DFT results

Compound, Space group, Case, Method, Cleavage energy [J/m^2]
Bi1 Ge1 Sb1 Te4, R3m, "sheet, 2 layers thick", r2SCAN+rVV10, 0.38